Compound  System  Theory  Remark  Result
Si(001)-(2×1) surface covered with adsorbed hydrogen  band of the wag of SiH2 bonded to two Si (one mode per cell) at the reacting site before the step H* + H* → H2(g) (with both atoms from the first of two neighbouring top atoms that aren't dimerised (SiH-H and GeH-H); each site atom also has an outer H), 2.4 nm² supercell  rev-vdW-DF2  -  wave number (harmonic) 629 1/cm
α-quartz silicon dioxide  H–Hf defect pair (Hᵢ–Hf_Si), charge +1, C1 symmetry, local vibrational mode: the only one found about its light atoms, mainly a stretch of O-H  PBEsol at r²SCAN's lattice  further local modes may be missing; rough, as the stretch pulls hard on its neighbours  wave number within the harmonic approximation 2781 1/cm